When the reaction Ga(C2H5)3(g) → Ga(C2H5)2* + C2H5* (dissociative adsorption) at two bonded surface atoms (bare Ge and bare Ge) on Ge(110) surface with all other surface sites capped by H (slab model with a 1.36 nm² lateral cell) is calculated with RPBE//r2SCAN+rVV10 (remark: r2SCAN+rVV10 missed its lab check on barriers; a lower path may exist), the activation barrier (from the adsorbed state) is 0.27 eV, the transition-state energy (relative to the separated reactants) is 0.56 eV, the reverse barrier is 1.23 eV and the overall barrier (largest rise from any state to a later one) is 0.56 eV.

When the reaction O-SiMe3* + Zr(NMe2)4 → O-Zr(NMe2)3* + SiMe3(NMe2) (inhibitor's displacement; following O-H* + SiMe3(NMe2) → O-SiMe3* + HNMe2; the grafted Si is bonded to one O of the surface) on silanol-terminated SiO2(101) in the α-cristobalite structure, αOH = 4.9 OH/nm² (single silanols only) (slab model with a 1.63 nm² lateral cell) is calculated with RPBE//r2SCAN+rVV10 (remark: not checked against measurements; a barrierless path may exist; the saddle may be that of another motion), the activation barrier (from the adsorbed state) is 2.95 eV and the transition-state energy (relative to the separated reactants) is 3.45 eV.

We ran r2SCAN+rVV10 on the reaction Ti(NMe2)4 → Ti(NMe2)3* + NMe2* (dissociative adsorption) on bare Si(100), with buckled dimers (p(2×2)) (slab model with a 1.18 nm² lateral cell) (remark: this method missed its lab check on barriers; a lower path may exist; crowded by its periodic images) and found that its activation barrier (from the adsorbed state) is 0.29 eV.

When the etch step (*Si)3CF + HF(g) → (*Si)2CHF + *SiF (HF breaking the C-Si back bond) on SiC (4H polytype, (000-1) surface, each top C singly F-terminated) (simulation box with 0.98 nm² in-plane area) is calculated with rev-vdW-DF2//r2SCAN+rVV10 (remark: r2SCAN+rVV10 missed its lab check on barriers; on the hexagonally stacked one of this polytype's two terraces; other bonds change too), the activation barrier (from the adsorbed state) is 2.93 eV, the transition-state energy (relative to the separated reactants) is 2.85 eV, the reverse barrier is 0.57 eV and the overall barrier (largest rise from any state to a later one) is 2.93 eV.

We ran rev-vdW-DF2//r2SCAN+rVV10 on the reaction O-H* + Si2Cl6 → O-Si(SiCl3)Cl2* + HCl (first ligand exchange; SiCl3 = trichlorosilyl) on (-111) surface of monoclinic ZrO2, hydroxylated with 4.5 bridging OH per nm² (simulation box cross-sectional area: 1.33 nm2) (remark: r2SCAN+rVV10 missed its lab check on barriers; a higher saddle may lie on the way; the saddle covers only part of the step) and found that its activation barrier (from the adsorbed state) is 0.93 eV, its transition-state energy (relative to the separated reactants) is -1.26 eV and its overall barrier (largest rise from any state to a later one, desorption included) is 1.43 eV.

We ran RPBE//r2SCAN+rVV10 on the reaction O-H* + ZrCl4 → O-ZrCl3* + HCl (first ligand exchange) on hydroxylated monoclinic HfO2(-111), with 2.3 terminal OH and 2.3 bridging OH per nm² (1.31 nm² cell) (remark: r2SCAN+rVV10 missed its lab check on barriers; a lower path may exist; other bonds change too) and found that its activation barrier (from the adsorbed state) is 0.80 eV and its overall barrier (largest rise from any state to a later one, desorption included) is 0.80 eV.

We ran r2SCAN+rVV10 on the reaction Si-N + HCl → Si-Cl + H-N of one molecule with one Si-N bond in vitreous Si4O5N2 (local geometry of one site selected for a low transition state: Si–N 1.62 Å, Si–N–Si 142°, 4 N nearest neighbours at the attacked Si, 2 Si at the leaving N) (remark: barely checked against measurements; a learned potential made the glass; probably about 0.2 eV too low, to judge by coupled cluster on molecules; next to no barrier is left with zero-point energy; the attacked bond doesn't fully break) and found that its activation barrier (from the molecule's lowest state beside the bond) is 0.04 eV.

We ran r2SCAN+rVV10 on the reaction Al(CH3)3(g) → Al(CH3)2* + CH3* (dissociative adsorption; Al(CH3)2 goes to the N rest atom and CH3 to the In adatom) at an adatom and the nearest rest atom (bare In and bare N) on clean InN(000-1)-2×2 with In adatoms (1.30 nm² cell) (remark: this method missed its lab check on barriers) and found that its activation barrier (from the adsorbed state) is 0.02 eV, its transition-state energy (relative to the separated reactants) is -3.01 eV and its reverse barrier is 0.66 eV.

We ran r2SCAN+rVV10 on the etch step HBr(g) → Br (on 1 Al) + H (on 1 O), with the surface's O-Al and O-Al parted (HBr splitting its H-Br bond, starting over Al and O) on a-Al2O3 surface at a coverage of 7.2 F nm⁻² (simulation box with 1.11 nm² in-plane area) (remark: not checked against measurements; a lower path may exist; a surface atom is also pulled from its site; one patch of a glass that a learned potential made; the surface is metastable, as it has a lower form) and found that its activation barrier (from the adsorbed state) is 0.38 eV, its transition-state energy (relative to the separated reactants) is -0.26 eV and its reverse barrier is 0.88 eV.

We ran ωB97M-V//r2SCAN+rVV10 on the reaction H2(g) + Cl* → H* + HCl(g) (exchange with a surface group; the molecule's H atom bonds to the surface group's Cl atom, and the rest of the molecule stays on the surface) at a surface Al atom on otherwise adsorbate-free AlN(10-10) surface (adjacent N-H group, surface supercell of 1.23 nm²) (remark: not checked against measurements; no saddle was found) and found that its activation barrier (from the adsorbed state) is 2.72 eV.

We ran rev-vdW-DF2 on r2SCAN+rVV10 geometries on the reaction Ti-O + CH3OH → Ti-OCH3 + H-O of one molecule with one Ti-O bond in vitreous TiO2 (site selected for a low-lying product state, Ti–O distance 1.93 Å, first shell of 5 O for the attacked Ti and 2 Ti for the leaving O, Ti–O–Ti = 155°) (remark: barely checked against measurements; a learned potential made the glass; other bonds change too; probably about 0.2 eV too low, to judge by coupled cluster on molecules; the search is unsure in glasses with a metal; the attacked bond doesn't fully break) and found that its activation barrier (from the molecule's lowest state beside the bond) is 1.29 eV.

When the etch step (*N)2(*NH)SiH + HF(g) + HF(g) → (*N)2SiHF···*NH2 + HF(g) (HF adding across the Si-N back bond (to *NH), with a second HF as the proton's relay) on β-Si3N4(0001) with 6.0 Si-H and 6.0 NH per nm² (1.50 nm² cell) is calculated with RPBE//r2SCAN+rVV10 (remark: r2SCAN+rVV10 missed its lab check on barriers), the activation barrier (from the adsorbed state) is 0.80 eV, the transition-state energy (relative to the separated reactants) is 0.27 eV, the reverse barrier (from the adsorbed products) is 0.09 eV and the overall barrier (largest rise from any state to a later one, desorption included) is 0.95 eV.

We ran ωB97M-V//r2SCAN+rVV10 on the reaction O-H* + O-Ti(OiPr)3* → (O)2Ti(OiPr)2* + iPrOH (later ligand exchange; following O-H* + Ti(OiPr)4 → O-Ti(OiPr)3* + iPrOH; the grafted Ti is bonded to two O and one OH of the surface) on amorphous Ta2O5 with 4.7 OH per nm² (1.27 nm² cell) (remark: r2SCAN+rVV10 missed its lab check on barriers; one patch of a glass that a learned potential made) and found that its activation barrier (from the start of the path) is 0.27 eV and its reverse barrier (from the adsorbed products) is 0.25 eV.

When the reaction SiH2Cl2(g) → SiHCl2* + H* (dissociative adsorption; SiHCl2 goes to the Sb atom and H to the Si atom) at the two atoms of one dimer (bare Si and bare Sb) on clean Si(001)-(2×1) (slab model with a 2.36 nm² lateral cell) is calculated with r2SCAN+rVV10 (remark: this method missed its lab check on barriers; a bare dimer is flat rather than buckled in some state; a lower path may exist; the saddle covers only part of the step), the activation barrier (from the adsorbed state) is 0.35 eV and the transition-state energy (relative to the separated reactants) is -0.14 eV.

We ran rev-vdW-DF2//r2SCAN+rVV10 on the reaction Te (adatom) + As (top layer) → Te (top layer) + As (adatom) (an adatom's exchange into the top layer) on GaAs(110) surface without adsorbates (slab model with a 1.35 nm² lateral cell) (remark: not checked against measurements) and found that its activation barrier is 0.73 eV and its reverse barrier is 0.60 eV.

We ran RPBE//r2SCAN+rVV10 on the reaction SiH2Cl2 → SiH2Cl* + Cl* (dissociative adsorption) on pristine Au(111) surface (slab model with a 1.16 nm² lateral cell) (remark: r2SCAN+rVV10 missed its lab check on barriers; a lower path may exist) and found that its activation barrier (from the adsorbed state) is 1.63 eV, its transition-state energy (relative to the separated reactants) is 1.99 eV, its reverse barrier is 0.77 eV and its overall barrier (largest rise from any state to a later one) is 1.99 eV.